A V atom (in C6H16O4V; bonded to 4 O, and to O of the surface) of the adsorbed product of the step O-VO(OiPr)2* + H2O → O-V(OH)2(OiPr)2* (earlier: VO(OiPr)3 binds at O-H and loses OiPr as iPrOH) on SiO2(101) (α-cristobalite, single SiOH: 4.9 nm⁻²) (surface coverage 0.61 nm⁻²) was studied in r²SCAN ΔSCF on r²SCAN+rVV10 geometries (remark: not checked against measurements; the product may have lower forms; less sure, as electrons probably drifted into a level that the hole pulls down; less sure for a transition metal in a compound), where its core-level V 2p3/2 binding-energy shift (relative to V bonded to 4 O in gaseous VO(OiPr)3) equals 1.21 eV and its final-state (screening) part of the V 2p3/2 shift (relative to V bonded to 4 O in gaseous VO(OiPr)3) equals -1.14 eV.